At the r²SCAN level, $\mathrm{Se_{N}}$ (next to 1 P) in wurtzite-derived Zn$_2$PN$_3$ (1 out of 18) shows an energy of substitution of 4.1 eV.

According to SevenNet-0 (machine-learned potential), $\mathrm{Zn_{Ga}}$ (site 1 of 4) in In$_3$Ga$_5$P$_8$ [Fmm2] (1 out of 10) has an energy of substitution of 0.4 eV.

According to r2SCAN+rVV10, $\mathrm{Hg_{Al}}$ in AlSb [F$\bar{4}$3m] (1 out of 27) has an energy of substitution of 1.3 eV.

At the PET-MAD-S 1.6 (machine-learned potential) level, $\mathrm{Li_{Al}}$ in CsCl-type RhAl (1 out of 16) shows an energy of substitution of 0.9 eV.

At the PET-OMAD-S (machine-learned potential) level, $\mathrm{Sr_{K}}$ (12-fold site) in Ruddlesden-Popper K$_3$Zn$_2$F$_7$ (1 out of 6) shows an energy of substitution of -0.9 eV.

According to r2SCAN+rVV10, $\mathrm{Fe_{V}}$ (site 1 of 2) in V$_5$MoSi$_2$ [P$\bar{4}$m2] (1 out of 20) has an energy of substitution of 0.4 eV.

At the BEEF-vdW level, $\mathrm{P_{As}}$ in Zr$_4$SnC$_2$As [P$\bar{6}$m2] (1 out of 4) (remark: doubtful: it includes the strain energy of another functional's geometry) shows an energy of substitution of -0.4 eV.

At the GGA-PBEsol level, $\mathrm{Mo_{Nb}}$ in CrTi$_2$NbN$_4$ [P2/m] (1 out of 4) shows an energy of substitution of 1.4 eV.

According to r2SCAN+D3(BJ), $\mathrm{Te_{S}}$ (next to 3 Sn) in HfSn$_3$S$_2$Se$_6$ [Pm] (1 out of 8) has an energy of substitution of 0.7 eV.

According to optB88-vdW, $\mathrm{Fe_{Ir}}$ in Mg$_2$IrInO$_6$ [R3] (1 out of 4) (remark: not the ground state; doubtful: it includes the strain energy of another functional's geometry) has an energy of substitution of -1.4 eV.

According to r²SCAN, $\mathrm{Ni_{In}}$ in Nb$_3$In [Pm$\bar{3}$n] (1 out of 8) has an energy of substitution of 0.3 eV.

At the HSE level, $\mathrm{Pt_{Ni}}$ in TiCoNiCu [F$\bar{4}$3m] (1 out of 8) shows an energy of substitution of -1.0 eV.

According to optPBE-vdW, $\mathrm{In_{Pb}}$ (next to 3 S and 3 Se) in Pb$_5$S$_2$Se$_2$Te [Cm] (1 out of 15) (remark: doubtful: it includes the strain energy of another functional's geometry) has an energy of substitution of 0.7 eV.

According to vdW-DF-cx, $\mathrm{Ru_{Ir}}$ in Sc$_2$Ir [Fd$\bar{3}$m] (1 out of 8) (remark: doubtful: it includes the strain energy of another functional's geometry) has an energy of substitution of 1.1 eV.

According to HSE, $\mathrm{W_{Zn}}$ (site 1 of 3) in α-Zn$_3$P$_2$ [P4$_2$/nmc] (1 out of 24) (remark: doubtful: it includes the strain energy of another functional's geometry) has an energy of substitution of 3.1 eV.

At the r2SCAN+rVV10 level, Sb substituting for As in SrRh2As2 [I4/mmm] (1 in 10) shows an energy of substitution of 0.5 eV.

At the r²SCAN level, $\mathrm{C_{N}}$ (site 1 of 2) in Sc$_2$Hf$_3$NbN$_6$ [C2/m] (1 out of 18) shows an energy of substitution of 1.5 eV.

At the rev-vdW-DF2 level, $\mathrm{Sc_{Ta}}$ in Ta$_2$Nb$_2$Ru [I4/mmm] (1 out of 10) (remark: doubtful: it includes the strain energy of another functional's geometry) shows an energy of substitution of 0.0 eV.

According to r²SCAN, Te substituting for S (site 3 of 8) in Cd5Hg3S8 [P3m1] (1 in 24) has an energy of substitution of 0.4 eV.

At the PET-OMat-S (machine-learned potential) level, $\mathrm{Co_{Ni}}$ in BaNiSnGe$_2$ [I4mm] (1 out of 5) shows an energy of substitution of 0.4 eV.

At the GGA-PBEsol level, $\mathrm{Zn_{Ge}}$ (9-fold site) in BaPd$_6$Ge$_4$ [P$\bar{6}$m2] (1 out of 12) shows an energy of substitution of 0.2 eV.

According to PET-OMat-S (machine-learned potential), Cu substituting for Co in CoAl5 [I4/mcm] (1 in 4) has an energy of substitution of 1.5 eV.

According to r2SCAN+SOC, $\mathrm{I_{Te}}$ (site 1 of 4) in AuGaTe$_2$ [P1] (1 out of 12) (remark: doubtful: it includes the strain energy of another functional's geometry) has an energy of substitution of 0.4 eV.

According to mBEEF, In substituting for Pd (next to 4 Pd, 3 Zn and 4 Zr) in Zr2Pd4ZnAl [P-3m1] (1 in 16) (remark: doubtful: it includes the strain energy of another functional's geometry) has an energy of substitution of 1.0 eV.

At the PET-OMAD-S (machine-learned potential) level, $\mathrm{Ga_{Si}}$ (site 8 of 10) in SnSi$_5$ [P1] (1 out of 30) shows an energy of substitution of 0.0 eV.

At the HSE level, S substituting for Br (site 1 of 3) in Rb2CuBr3 [Pnma] (1 in 24) (remark: doubtful: it includes the strain energy of another functional's geometry) shows an energy of substitution of 2.2 eV.

At the MACE-MPA-0 (machine-learned potential) level, $\mathrm{As_{Si}}$ (6-fold site) in Zr$_{10}$Si$_7$ [P$\bar{3}$1m] (1 out of 21) shows an energy of substitution of -0.9 eV.

At the HSE level, Si substituting for Zn in kesterite Cu2ZnGeS4 [I-4] (1 in 5) shows an energy of substitution of 3.7 eV.

According to mBEEF, $\mathrm{Ge_{P}}$ in AgIn$_3$P$_2$Te$_2$ [P$\bar{4}$m2] (1 out of 8) (remark: doubtful: the cell isn't fully relaxed) has an energy of substitution of 1.0 eV.

According to SOGGA11, Sb substituting for Ge in YMnGeO5 [P-1] (1 in 4) (remark: doubtful: it includes the strain energy of another functional's geometry) has an energy of substitution of 1.9 eV.

At the MACE-MPA-0 (machine-learned potential) level, $\mathrm{Lu_{Sc}}$ (next to 8 Co) in Sc$_4$RuCo$_3$ [P4/mmm] (1 out of 16) shows an energy of substitution of 0.2 eV.

According to HSE06+D3(BJ), S substituting for Se (next to 2 Pt and 1 Sn) in SnPtSe4 [C2/m] (1 in 24) (remark: doubtful: the reference from which the result counts may be unsound) has an energy of substitution of -0.1 eV.